formula	symmetry	case	theory	remark	result
NdGa3(BO3)4	R32	Ga vacancy, in the growth that favours it most	r²SCAN with HSE06 band edges	-	charge-state +2 formation energy (E_F at the VB maximum) 3.40 eV; charge-state +1 formation energy (E_F at the VB maximum) 4.94 eV; charge-state -2 formation energy (E_F at the VB maximum) 9.62 eV; charge-state -3 formation energy (E_F at the VB maximum) 12.19 eV
Ca8AsP3I4	R-3m, #166	substitutional oxygen on the phosphorus site (O_P), in the growth that favours it most	r²SCAN+rVV10 with HSE06 band edges	further charges may be stable	charge-state +1 formation energy (E_F at the VB maximum) -0.34 eV